First-principles data

detailed balance with unit sticking on optB88-vdW//rev-vdW-DF2 predicts that NiI<sub>2</sub> on the Ni/Si-terminated (111) surface of NiSi (remark: the same calculation in rev-vdW-DF2 missed its lab check on binding energies; some starts fell apart, so it may be short-lived) has a log10 of the desorption rate constant in s⁻¹ (200 °C) of -26.6, a log10 of the desorption rate constant in s⁻¹ (300 °C) of -19.0 and a log10 of the desorption rate constant in s⁻¹ (400 °C) of -13.6.
detailed balance with unit sticking on rev-vdW-DF2 gives CH<sub>3</sub>CCC(CH<sub>3</sub>)O on the Co/Si-terminated (110) surface of CoSi<sub>2</sub> (remark: this method missed its lab check on binding energies) a log10 of the desorption rate constant in s⁻¹ (200 °C) of -12.3, a log10 of the desorption rate constant in s⁻¹ (300 °C) of -6.6 and a log10 of the desorption rate constant in s⁻¹ (400 °C) of -2.7.
detailed balance with unit sticking on rev-vdW-DF2 gives RuF5 on Ru(0001) (remark: this method missed its lab check on binding energies) a log10 of the desorption rate constant in s⁻¹ (200 °C) of -28.2, a log10 of the desorption rate constant in s⁻¹ (300 °C) of -20.2 and a log10 of the desorption rate constant in s⁻¹ (400 °C) of -14.5.
detailed balance with unit sticking on r²SCAN+rVV10//rev-vdW-DF2 gives atomic F adsorbed on Ru/Si-terminated CsCl-type RuSi(110) (remark: the same calculation in rev-vdW-DF2 missed its lab check on binding energies) a log10 of the desorption rate constant in s⁻¹ (200 °C) of -33.0, a log10 of the desorption rate constant in s⁻¹ (300 °C) of -24.7 and a log10 of the desorption rate constant in s⁻¹ (400 °C) of -18.9.
detailed balance with unit sticking on RPBE//rev-vdW-DF2 predicts that Rh(111) with adsorbed Al(CH<sub>3</sub>)Cl<sub>2</sub> (remark: the same calculation in rev-vdW-DF2 missed its lab check on binding energies) has a log10 of the desorption rate constant in s⁻¹ (200 °C) of 8.8, a log10 of the desorption rate constant in s⁻¹ (300 °C) of 10.2 and a log10 of the desorption rate constant in s⁻¹ (400 °C) of 11.1.
detailed balance with unit sticking on optB88-vdW//rev-vdW-DF2 gives Al(C2H5)2Cp adsorbed on Al/Rh-terminated RhAl(110) (remark: the same calculation in rev-vdW-DF2 missed its lab check on binding energies) a log10 of the desorption rate constant in s⁻¹ (200 °C) of -3.9, a log10 of the desorption rate constant in s⁻¹ (300 °C) of 0.4 and a log10 of the desorption rate constant in s⁻¹ (400 °C) of 3.4.
detailed balance with unit sticking on rev-vdW-DF2 predicts that MoI3 adsorbed on Mo(111) (remark: this method missed its lab check on binding energies) has a log10 of the desorption rate constant in s⁻¹ (200 °C) of -71.7, a log10 of the desorption rate constant in s⁻¹ (300 °C) of -56.0 and a log10 of the desorption rate constant in s⁻¹ (400 °C) of -45.0.
detailed balance with unit sticking on rev-vdW-DF2 predicts that Ir(111) with adsorbed cyclo-C(CH<sub>3</sub>)CH<sub>2</sub>CH<sub>2</sub>CH<sub>2</sub>CH (remark: this method missed its lab check on binding energies) has a log10 of the desorption rate constant in s⁻¹ (200 °C) of 3.5, a log10 of the desorption rate constant in s⁻¹ (300 °C) of 6.2 and a log10 of the desorption rate constant in s⁻¹ (400 °C) of 8.0.
detailed balance with unit sticking on r²SCAN+rVV10//rev-vdW-DF2 predicts that PF3 adsorbed on Si-terminated tetragonal MoSi2(112) (remark: the same calculation in rev-vdW-DF2 missed its lab check on binding energies) has a log10 of the desorption rate constant in s⁻¹ (200 °C) of 11.4, a log10 of the desorption rate constant in s⁻¹ (300 °C) of 12.3 and a log10 of the desorption rate constant in s⁻¹ (400 °C) of 12.9.
detailed balance with unit sticking on optB88-vdW//rev-vdW-DF2 predicts that CH<sub>3</sub>F adsorbed on the (10-12) facet of TaSi<sub>2</sub> with Si as the terminating layer (remark: the same calculation in rev-vdW-DF2 missed its lab check on binding energies) has a log10 of the desorption rate constant in s⁻¹ (200 °C) of 11.5, a log10 of the desorption rate constant in s⁻¹ (300 °C) of 11.8 and a log10 of the desorption rate constant in s⁻¹ (400 °C) of 12.0.
detailed balance with unit sticking on RPBE//rev-vdW-DF2 predicts that Al(CH<sub>3</sub>CH(CH<sub>2</sub>)CH<sub>3</sub>)I2 adspecies on the Al-terminated (110) surface of Al<sub>3</sub>Ta (remark: the same calculation in rev-vdW-DF2 missed its lab check on binding energies) has a log10 of the desorption rate constant in s⁻¹ (200 °C) of 8.8, a log10 of the desorption rate constant in s⁻¹ (300 °C) of 10.4 and a log10 of the desorption rate constant in s⁻¹ (400 °C) of 11.6.
detailed balance with unit sticking on r²SCAN+rVV10//rev-vdW-DF2 predicts that C<sub>2</sub>H<sub>4</sub> on δ-Ni<sub>2</sub>Si(100), Ni-terminated, in the b < a < c axis setting (remark: the same calculation in rev-vdW-DF2 missed its lab check on binding energies) has a log10 of the desorption rate constant in s⁻¹ (200 °C) of 0.4, a log10 of the desorption rate constant in s⁻¹ (300 °C) of 3.1 and a log10 of the desorption rate constant in s⁻¹ (400 °C) of 4.9.
detailed balance with unit sticking on optB88-vdW//rev-vdW-DF2 predicts that SiH2Cl2 adsorbed on Sc/Si-terminated ScSi(010) (axes c < a < b) (remark: the same calculation in rev-vdW-DF2 missed its lab check on binding energies; some starts fell apart, so it may be short-lived) has a log10 of the desorption rate constant in s⁻¹ (200 °C) of -9.8, a log10 of the desorption rate constant in s⁻¹ (300 °C) of -5.4 and a log10 of the desorption rate constant in s⁻¹ (400 °C) of -2.3.
detailed balance with unit sticking on r²SCAN+rVV10//rev-vdW-DF2 predicts that W(110) with adsorbed BH<sub>2</sub>OH (remark: the same calculation in rev-vdW-DF2 missed its lab check on binding energies) has a log10 of the desorption rate constant in s⁻¹ (200 °C) of -10.8, a log10 of the desorption rate constant in s⁻¹ (300 °C) of -5.8 and a log10 of the desorption rate constant in s⁻¹ (400 °C) of -2.4.
detailed balance with unit sticking on optB88-vdW//rev-vdW-DF2 predicts that SiCl<sub>3</sub>N(CH<sub>3</sub>)<sub>2</sub> on the Co/Si-terminated (100) surface of CoSi (remark: the same calculation in rev-vdW-DF2 missed its lab check on binding energies; an adsorbed state has a lower form, perhaps behind a barrier) has a log10 of the desorption rate constant in s⁻¹ (200 °C) of 6.6, a log10 of the desorption rate constant in s⁻¹ (300 °C) of 8.5 and a log10 of the desorption rate constant in s⁻¹ (400 °C) of 9.8.
detailed balance with unit sticking on r²SCAN+rVV10//rev-vdW-DF2 gives the SiCl<sub>2</sub> adsorbate on the Si termination of TiSi(210) (axis convention b < c < a) (remark: the same calculation in rev-vdW-DF2 missed its lab check on binding energies) a log10 of the desorption rate constant in s⁻¹ (200 °C) of -10.0, a log10 of the desorption rate constant in s⁻¹ (300 °C) of -5.3 and a log10 of the desorption rate constant in s⁻¹ (400 °C) of -2.1.